DFT results

Within r2SCAN, V-phase Sc<sub>2</sub>AlSi<sub>2</sub>(211) is found to have an E<sub>vac</sub> − E<sub>F</sub> of 4.13 eV.
Within HSE06+D3, Ge<sub>3</sub>As<sub>2</sub>P (space group C2/m, No. 12) (temperature: 300) is found to have a HSE06 lattice thermal conductivity κ<sub>lat</sub> in the c direction at 300 K from the phonon Boltzmann equation of 8.63 W/mK.
MgSc<sub>2</sub>O<sub>4</sub> (space group Fd-3m, No. 227) was studied in DD-r²SCANH, where its smallest vertical gap relative to the band gap E<sub>g</sub>, both from DD-r2SCANH equals 0.00 eV.
Within r2SCAN, Nb<sub>2</sub>Co<sub>3</sub>Si Laves phase is found to have a formation enthalpy of -0.35 eV/atom.
Within r2SCAN, Y<sub>2</sub>Zr<sub>2</sub>N<sub>3</sub>(001) (space group C2/m, No. 12) is found to have a surface energy σ of 1.80 J m⁻².
Within r2SCAN, Ti<sub>4</sub>ON (space group Fdd2, No. 43) is found to have a bulk modulus B of 201 GPa.
Within r²SCAN, with independent particles, LaPd<sub>2</sub>O<sub>4</sub> (space group I4<sub>1</sub>/a, No. 88) is found to have an Im(ñ) of the film at 248 nm of 0.99 and a film refractive index at 248 nm of 2.22.
ScTe5 (space group P-1) was studied in HSE06, where its cell volume per atom equals 34.8 Å³/atom.
SrZn<sub>4</sub>Ge<sub>2</sub>(061) (space group Cmmm, No. 65) was studied in r2SCAN, where its E<sub>vac</sub> − E<sub>F</sub> equals 3.19 eV.
CsBaBi2 (space group Pmmm) was studied in r2SCAN, where its cell volume per atom equals 45.5 Å³/atom.
ordered AlSb<sub>0.5</sub>As<sub>0.5</sub>(112) (space group P-4m2, No. 115) was studied in r²SCAN+rVV10, where its ionization potential (IP) equals 5.27 eV.
KZnSb (space group P-6m2, No. 187) was studied in HSE06, where its calculated E<sub>g</sub>^dir equals 1.32 eV.
Within r2SCAN, a (100) slab of LaYO<sub>2</sub>(O<sub>2</sub>) (space group P2<sub>1</sub>/m, No. 11) is found to have a surface energy σ of 0.62 J m⁻².
Within r2SCAN, Sm3ZnO (space group Cmcm) (remark: 4f levels left out) is found to have a calculated energy gap of 0.00 eV.
ordered Mg<sub>0.5</sub>Cd<sub>0.5</sub>Se(120) (space group Pna2<sub>1</sub>, No. 33) was studied in r²SCAN+rVV10, where its surface energy σ equals 0.51 J m⁻².
tricopper germanide (space group Pm-3m, No. 221) was studied in r2SCAN, where its root-mean-square band velocity at E<sub>F</sub> equals 10.76 10⁵ m/s, its plasma frequency along the a axis equals 8.53 eV, its ω<sub>p</sub>,b equals 8.53 eV and its plasma energy along the c direction equals 8.53 eV.
CuCdAuSiTe<sub>4</sub> (space group I-4, No. 82) was studied in r²SCAN+rVV10, where its formation enthalpy equals -0.16 eV/atom.
Within r2SCAN, manganese(II) aluminate (space group Imma, No. 74) is found to have a calculated energy gap of 1.69 eV.
HgCd<sub>2</sub>Se<sub>3</sub> (space group Cc, No. 9) was studied in Boltzmann equation in r²SCAN+rVV10, where its r2SCAN Boltzmann-transport lattice thermal conductivity anisotropy (highest/lowest direction) at 300 K equals 1.18, its κ<sub>lat</sub> along the lowest-conductivity axis (T = 300 K, BTE, r²SCAN) equals 0.64 W/mK, its average phonon linewidth-to-frequency ratio at 300 K from the Boltzmann transport equation with r2SCAN equals 4.22 % and its average lattice thermal conductivity at 300 K (r2SCAN+rVV10) equals 0.706 W/mK.
Ti3In2 (space group R-3m) was studied in r²SCAN, from the Fermi surface, where its average Drude plasma frequency equals 1.88 eV.
LiTa3O8 (space group C2/c) was studied in r2SCAN, where its magnetization M equals 0.00 Bohr magnetons per atom.
ferric antimonate (space group Cmmm, No. 65) was studied in Boltzmann equation in r²SCAN+U (remark: without scattering by spins), where its lattice thermal conductivity anisotropy κ<sub>max</sub>/κ<sub>min</sub> at 300 K (r2SCAN+U, BTE) equals 2.27, its lattice thermal conductivity along the least conductive direction at 300 K (BTE, r2SCAN+U) equals 18.63 W/mK, its r2SCAN+U BTE lattice thermal conductivity κ<sub>lat</sub> at 300 K, averaged over x, y and z equals 29.42 W/mK and its average κ<sub>lat</sub> (r2SCAN+U, 300 K, grain size 20 nm) equals 9.52 W/mK.
PbNi2V2O8 (space group I41cd) was studied in HSE06, on the structure from r²SCAN+U, where its electronic contribution to the dielectric constant equals 4.74.
Sr<sub>3</sub>MgO (space group Pm-3m, No. 221) was studied in r2SCAN, where its formation enthalpy equals -1.15 eV/atom.